Simulation summary

- pristine TiN(100), C atom (bonded to 3 H and O) of intact adsorbed MeOH, surface concentration Γ = 0.86 nm⁻²: r2SCAN ΔSCF on r2SCAN+rVV10 geometries (remark: its lab check passed, but had no case like this) C 1s core-level binding energy (CLBE, Fermi-level reference, aligned to one measured peak) 287.91 eV